{"formula": "SrIrIn2", "sg": "Cmcm", "xc": "PET-OMat-S (machine-learned potential)", "formation energy from the elements [eV per atom]": -0.4}
{"formula": "Sr2Au2NiO2Se2", "sg": "I4/mmm", "xc": "MS-PBEl", "remark": "doubtful", "formation energy from the elements [eV per atom]": -1.2}